Formula & Space group & Case & Functional & Result \\
\hline
MoSi2-type Ti2Pd & I4/mmm & - & AM05 & density of states within about 0.4 eV of the Fermi level 0.796 states/eV per atom \\
ordered Sn$_{0.5}$Ge$_{0.2}$Si$_{0.3}$ & No. 44 & neutral V$_{\mathrm{Ge}}$ (site 1 of 2), supercell size: 30 atoms & r²SCAN & density of states within about 0.4 eV of the Fermi level 0.193 states/eV per atom \\
PdPt$_6$Mo & No. 123 & neutral V$_{\mathrm{Mo}}$, supercell size: 32 atoms & PBEsol & density of states within about 0.4 eV of the Fermi level 1.052 states/eV per atom \\
NiAs-type SnIr & - & Sb$_{\mathrm{Ir}}$, 8.33% Sb-doped & HSE06 & density of states within about 0.4 eV of the Fermi level 0.363 states/eV per atom \\
Y2Zn2In & P4/mbm & neutral In-on-Y antisite, 30-atom cell & HSE06 & density of states within about 0.4 eV of the Fermi level 0.512 states/eV per atom \\
Nb$_3$Ba$_4$O$_{10}$ & No. 139 & neutral V$_{\mathrm{O}}$ (site 2 of 4), supercell size: 34 atoms & HSE06 & density of states within about 0.4 eV of the Fermi level 0.277 states/eV per atom \\
B1 ytterbium arsenide & - & Y$_{\mathrm{Yb}}$, substituted fraction x = 1/16 & HSE06 & density of states within about 0.4 eV of the Fermi level 0.989 states/eV per atom \\
La2ScRh4Ge3 & C222 & - & HSE12s & density of states within about 0.4 eV of the Fermi level 0.447 states/eV per atom \\
Zn$_2$AgBa & No. 160 & - & optB88-vdW & density of states within about 0.4 eV of the Fermi level 0.619 states/eV per atom \\
Ti4InSiC2 & P-6m2 & - & r²SCAN & density of states within about 0.4 eV of the Fermi level 0.375 states/eV per atom \\
alpha-VSr$_2$O$_4$ & No. 139 & Lu$_{\mathrm{Sr}}$, substituted fraction x = 1/10 & r²SCAN & density of states within about 0.4 eV of the Fermi level 0.223 states/eV per atom; spin polarisation near the Fermi level 95.99 %; net spin moment of the cell 6 μB; largest spin moment on one atom 1.173 μB \\
LaRh6Ge3As & P-6m2 & Bi substituting for Ge, 1 in 9 & r²SCAN & density of states within about 0.4 eV of the Fermi level 0.399 states/eV per atom \\